## a-InGaZnO$_{4}$ at a low density of 4.75 g/cm³, O atom (neighbours Zn at 1.91 Å (which has 4 O), In at 2.10 Å (5 O), In at 2.19 Å (6 O)), defect-free, melt-quenched sample 6, broadened by 1 eV, energy scale aligned to the experimental peak of ZnO
r²SCAN with a full core hole results
remark: such values missed their lab check; a learned potential made the glass
O K-edge absorption onset at a cross section of 0.25 Mb: 531.16 eV
absorption-weighted mean photon energy ⟨E⟩ at the O K edge from 528 to 548 eV: 538.30 eV
energy of the 1st of 2 peaks in the oxygen K-edge X-ray absorption spectrum: 533.6 eV
O K-edge XAS peak position (peak 2 of 2): 538.4 eV